We ran SCAN on ZrIrCo5Ge6 [Cmm2] (remark: doubtful: it includes the strain energy of another functional's geometry) and found that its formation energy per atom is -0.33 eV/atom.

When orthorhombic ordered InTe₀.₂₅Se₀.₅S₀.₂₅ [Fmm2] (under biaxial strain of -3% in the (001) plane) is calculated with r2SCAN, the lattice parameter a is 6.633 angstrom, the unit-cell parameter b is 11.31 angstrom, the unit-cell edge length c is 12.00 angstrom, the D_calc is 5.733 g/cc, the mean nearest-neighbour distance is 2.765 angstrom and the shortest bond length from In to its first coordination sphere is 2.489 angstrom.

We ran HSE03 on a 2D sheet of GeSb₂Te₄ and found that its computed band gap E_g is 0.88 eV.

We ran PBE on tetragonal ordered Zr₀.₂₅Ti₀.₇₅O₂ [P4̄m2] (uniaxially strained by +3% along [001], zero transverse strain) and found that its strain energy per atom is 6.596 meV/atom and its axial stress under uniaxial loading (tensile positive) is 5.765 GPa.